Calculated properties

compound & symmetry & case & method & calculated energy gap [eV] \\
\hline
Cs5CuSbAs & R3m & - & ωB97X & 5.1 \\
YRhPtZn & F-43m & - & OFR2 & 0.0 \\
C1 O1 V2 & I4$_{1}$/amd & cell parameters taken from Ti$_{2}$CO & HISS & 0.0 \\
Ir2 O8 Ta1 V1 & Immm & +1% biaxial strain parallel to (001) & DFT-PBEsol & 0.0 \\